First-principles data

At the r2SCAN+rVV10 level, a loss peak (mostly the C-H stretch of CH3 bonded to N; the highest in wavenumber of 3 such) in the infrared difference spectrum (after less before, reacting groups only, field normal to the surface, 20 cm-1 line width) of the step NMe2* + H* → HNMe2 (earlier: HNMe2 dissociates at a bond to H) on clean Ir(111) (1.0 nm² cell) (remark: such values missed their lab check in r2SCAN+rVV10; the product may have lower forms) shows a harmonic wavenumber of 3011 cm-1.
At the HSE06-D3(BJ)//r2SCAN+rVV10 with a ωB97M-V cluster correction level, the etch step (*Ge)2(*GeH)GeH + F2(g) → (*Ge)2(*GeH)GeF + HF(g) (F2 replacing H) on H/Ge(100)-(2×1) with H-Ge-Ge-H dimers (1.28 nm² cell) (remark: not checked against measurements) shows a reaction energy (from the separated reactants to the separated products) of -6.07 eV.